First-principles data

We ran r2SCAN meta-GGA on MgS (space group R3m, rhombohedral) (remark: signs depend on the cell's orientation) and found that its piezoelectric modulus e<sub>15</sub> is -0.18 C m⁻², its piezoelectric modulus e<sub>22</sub> is 0.09 C m⁻², its piezoelectric modulus e<sub>31</sub> is -0.23 C m⁻² and its piezoelectric modulus e<sub>33</sub> is 0.51 C m⁻².
We ran r²SCAN+U and HSE06 on Bi<sub>12</sub>CoO<sub>20</sub> sillenite (remark: signs depend on the cell's orientation) and found that its piezoelectric modulus e<sub>14</sub> is -1.23 C m⁻².
We ran r2SCAN meta-GGA on AuSiAs (space group C2) (remark: signs depend on the cell's orientation) and found that its piezoelectric modulus e<sub>34</sub> is 0.28 C m⁻² and its piezoelectric modulus e<sub>36</sub> is -0.29 C m⁻².
We ran r2SCAN meta-GGA on MgBeSi<sub>2</sub>P<sub>4</sub> (space group I-4, tetragonal) (remark: signs depend on the cell's orientation) and found that its piezoelectric modulus e<sub>14</sub> is -0.02 C m⁻², its piezoelectric modulus e<sub>15</sub> is 0.06 C m⁻², its piezoelectric modulus e<sub>31</sub> is 0.01 C m⁻² and its piezoelectric modulus e<sub>36</sub> is -0.02 C m⁻².
We ran r²SCAN+rVV10 and HSE06 on C<sub>5</sub>H<sub>4</sub>MnN<sub>2</sub>O<sub>5</sub> (space group P2<sub>1</sub>, monoclinic) (remark: signs depend on the cell's orientation) and found that its piezoelectric modulus e<sub>14</sub> is -0.01 C m⁻², its piezoelectric modulus e<sub>16</sub> is 0.04 C m⁻², its piezoelectric modulus e<sub>21</sub> is 0.11 C m⁻², its piezoelectric modulus e<sub>22</sub> is 0.17 C m⁻², its piezoelectric modulus e<sub>23</sub> is -0.08 C m⁻² and its piezoelectric modulus e<sub>25</sub> is 0.04 C m⁻².
We ran r²SCAN+rVV10 and r²SCAN on BaAu<sub>2</sub>GeSeS<sub>3</sub> (space group P1, triclinic) (remark: signs depend on the cell's orientation) and found that its piezoelectric modulus e<sub>11</sub> is -0.01 C m⁻², its piezoelectric modulus e<sub>12</sub> is -0.08 C m⁻², its piezoelectric modulus e<sub>13</sub> is 0.10 C m⁻², its piezoelectric modulus e<sub>14</sub> is -0.04 C m⁻², its piezoelectric modulus e<sub>15</sub> is 0.01 C m⁻² and its piezoelectric modulus e<sub>16</sub> is 0.04 C m⁻².
We ran r²SCAN+U and HSE06 on LaMgFeSnO<sub>6</sub> (space group Pc, monoclinic) (remark: signs depend on the cell's orientation) and found that its piezoelectric modulus e<sub>31</sub> is -0.12 C m⁻², its piezoelectric modulus e<sub>32</sub> is -0.05 C m⁻², its piezoelectric modulus e<sub>33</sub> is -0.50 C m⁻² and its piezoelectric modulus e<sub>35</sub> is -0.30 C m⁻².
When RuAsP (space group Pmn2<sub>1</sub>, orthorhombic) is calculated with r2SCAN meta-GGA (remark: signs depend on the cell's orientation), the piezoelectric modulus e<sub>15</sub> is -0.11 C m⁻², the piezoelectric modulus e<sub>24</sub> is 0.00 C m⁻², the piezoelectric modulus e<sub>31</sub> is -0.15 C m⁻², the piezoelectric modulus e<sub>32</sub> is -0.15 C m⁻² and the piezoelectric modulus e<sub>33</sub> is 0.02 C m⁻².
When Zr<sub>15</sub>VO<sub>32</sub> (space group P1, triclinic) is calculated with r²SCAN+U and HSE06 (remark: signs depend on the cell's orientation), the piezoelectric modulus e<sub>31</sub> is 0.18 C m⁻², the piezoelectric modulus e<sub>32</sub> is 0.06 C m⁻², the piezoelectric modulus e<sub>33</sub> is 0.11 C m⁻², the piezoelectric modulus e<sub>34</sub> is -0.07 C m⁻², the piezoelectric modulus e<sub>35</sub> is -0.12 C m⁻² and the piezoelectric modulus e<sub>36</sub> is -0.04 C m⁻².
When SrAg<sub>2</sub>GeS<sub>4</sub> (space group I222, orthorhombic) is calculated with r2SCAN meta-GGA (remark: signs depend on the cell's orientation), the piezoelectric modulus e<sub>14</sub> is -0.17 C m⁻², the piezoelectric modulus e<sub>25</sub> is -0.02 C m⁻² and the piezoelectric modulus e<sub>36</sub> is -0.10 C m⁻².
We ran r²SCAN+rVV10 and r²SCAN on SeS<sub>2</sub> (space group C2, monoclinic) (remark: signs depend on the cell's orientation) and found that its piezoelectric modulus e<sub>14</sub> is 0.01 C m⁻², its piezoelectric modulus e<sub>16</sub> is -0.16 C m⁻², its piezoelectric modulus e<sub>21</sub> is -0.16 C m⁻², its piezoelectric modulus e<sub>22</sub> is 0.52 C m⁻², its piezoelectric modulus e<sub>23</sub> is 0.07 C m⁻² and its piezoelectric modulus e<sub>25</sub> is 0.03 C m⁻².
We ran r2SCAN meta-GGA on AsP<sub>2</sub>O<sub>7</sub> (space group P1, triclinic) (remark: signs depend on the cell's orientation) and found that its piezoelectric modulus e<sub>11</sub> is 0.75 C m⁻², its piezoelectric modulus e<sub>12</sub> is 0.59 C m⁻², its piezoelectric modulus e<sub>13</sub> is 0.44 C m⁻², its piezoelectric modulus e<sub>14</sub> is -0.14 C m⁻², its piezoelectric modulus e<sub>15</sub> is 0.37 C m⁻² and its piezoelectric modulus e<sub>16</sub> is 0.44 C m⁻².
We ran r²SCAN+U and HSE06 on TiV<sub>3</sub>O<sub>8</sub> (space group Cc, monoclinic) (remark: signs depend on the cell's orientation) and found that its piezoelectric modulus e<sub>11</sub> is 0.45 C m⁻², its piezoelectric modulus e<sub>12</sub> is -0.33 C m⁻², its piezoelectric modulus e<sub>13</sub> is -0.17 C m⁻², its piezoelectric modulus e<sub>15</sub> is -0.03 C m⁻², its piezoelectric modulus e<sub>24</sub> is 0.09 C m⁻² and its piezoelectric modulus e<sub>26</sub> is 0.03 C m⁻².
When NbSeO<sub>5</sub> (space group P1, triclinic) is calculated with r²SCAN+rVV10 and r²SCAN (remark: signs depend on the cell's orientation), the piezoelectric modulus e<sub>11</sub> is 0.42 C m⁻², the piezoelectric modulus e<sub>12</sub> is 0.19 C m⁻², the piezoelectric modulus e<sub>13</sub> is 0.05 C m⁻², the piezoelectric modulus e<sub>14</sub> is -0.27 C m⁻², the piezoelectric modulus e<sub>15</sub> is 0.03 C m⁻² and the piezoelectric modulus e<sub>16</sub> is 0.50 C m⁻².
We ran r2SCAN meta-GGA on CsSi(P<sub>2</sub>O<sub>7</sub>)F (space group P2<sub>1</sub>, monoclinic) (remark: signs depend on the cell's orientation) and found that its piezoelectric modulus e<sub>34</sub> is -0.17 C m⁻² and its piezoelectric modulus e<sub>36</sub> is -0.02 C m⁻².
When Fe<sub>5</sub>Si<sub>3</sub>O<sub>12</sub> (space group Cc, monoclinic) is calculated with r²SCAN+U and HSE06 (remark: signs depend on the cell's orientation), the piezoelectric modulus e<sub>11</sub> is 0.31 C m⁻², the piezoelectric modulus e<sub>12</sub> is 0.07 C m⁻², the piezoelectric modulus e<sub>13</sub> is 0.05 C m⁻², the piezoelectric modulus e<sub>15</sub> is 0.03 C m⁻², the piezoelectric modulus e<sub>24</sub> is -0.03 C m⁻² and the piezoelectric modulus e<sub>26</sub> is 0.06 C m⁻².
We ran r2SCAN meta-GGA on SrGe<sub>4</sub>O<sub>9</sub> (space group P321, trigonal) (remark: signs depend on the cell's orientation) and found that its piezoelectric modulus e<sub>11</sub> is -0.01 C m⁻² and its piezoelectric modulus e<sub>14</sub> is -0.09 C m⁻².
When CaScAlSiO6 (space group C2) is calculated with r2SCAN meta-GGA (remark: signs depend on the cell's orientation), the piezoelectric modulus e<sub>14</sub> is -0.18 C m⁻², the piezoelectric modulus e<sub>16</sub> is 0.11 C m⁻², the piezoelectric modulus e<sub>21</sub> is 0.00 C m⁻², the piezoelectric modulus e<sub>22</sub> is -0.01 C m⁻², the piezoelectric modulus e<sub>23</sub> is 0.12 C m⁻² and the piezoelectric modulus e<sub>25</sub> is -0.07 C m⁻².
We ran r²SCAN+rVV10 and r²SCAN on RbGeI<sub>3</sub> (space group P2<sub>1</sub>2<sub>1</sub>2<sub>1</sub>, orthorhombic) (remark: signs depend on the cell's orientation) and found that its piezoelectric modulus e<sub>14</sub> is 0.11 C m⁻², its piezoelectric modulus e<sub>25</sub> is 0.00 C m⁻² and its piezoelectric modulus e<sub>36</sub> is -0.04 C m⁻².
When Cs<sub>2</sub>Te<sub>3</sub> (space group Cmc2<sub>1</sub>, orthorhombic) is calculated with r²SCAN+rVV10 and r²SCAN (remark: signs depend on the cell's orientation), the piezoelectric modulus e<sub>15</sub> is 0.35 C m⁻², the piezoelectric modulus e<sub>24</sub> is -0.03 C m⁻², the piezoelectric modulus e<sub>31</sub> is 0.37 C m⁻², the piezoelectric modulus e<sub>32</sub> is 0.14 C m⁻² and the piezoelectric modulus e<sub>33</sub> is 0.34 C m⁻².
When Sr<sub>2</sub>GeSe<sub>2</sub>S<sub>2</sub> (space group Ama2, orthorhombic) is calculated with r²SCAN+rVV10 and r²SCAN (remark: signs depend on the cell's orientation), the piezoelectric modulus e<sub>15</sub> is -0.53 C m⁻², the piezoelectric modulus e<sub>24</sub> is -0.04 C m⁻², the piezoelectric modulus e<sub>31</sub> is -0.38 C m⁻², the piezoelectric modulus e<sub>32</sub> is -0.12 C m⁻² and the piezoelectric modulus e<sub>33</sub> is 0.25 C m⁻².
We ran r²SCAN+rVV10 and r²SCAN on S<sub>4</sub>I<sub>2</sub>O<sub>15</sub> (space group P1, triclinic) (remark: signs depend on the cell's orientation) and found that its piezoelectric modulus e<sub>21</sub> is 0.05 C m⁻², its piezoelectric modulus e<sub>22</sub> is 0.02 C m⁻², its piezoelectric modulus e<sub>23</sub> is -0.03 C m⁻², its piezoelectric modulus e<sub>24</sub> is 0.04 C m⁻², its piezoelectric modulus e<sub>25</sub> is -0.07 C m⁻² and its piezoelectric modulus e<sub>26</sub> is -0.07 C m⁻².
We ran r2SCAN meta-GGA on Ca<sub>2</sub>VO<sub>3</sub>(AsO<sub>4</sub>) (space group Cm, monoclinic) (remark: signs depend on the cell's orientation) and found that its piezoelectric modulus e<sub>11</sub> is -0.17 C m⁻², its piezoelectric modulus e<sub>12</sub> is 0.03 C m⁻², its piezoelectric modulus e<sub>13</sub> is 0.01 C m⁻², its piezoelectric modulus e<sub>15</sub> is 0.08 C m⁻², its piezoelectric modulus e<sub>24</sub> is -0.09 C m⁻² and its piezoelectric modulus e<sub>26</sub> is -0.07 C m⁻².
When CaBr<sub>2</sub>·6H<sub>2</sub>O (space group P321, trigonal) is calculated with r²SCAN+rVV10 and r²SCAN (remark: signs depend on the cell's orientation), the piezoelectric modulus e<sub>11</sub> is -0.01 C m⁻² and the piezoelectric modulus e<sub>14</sub> is 0.04 C m⁻².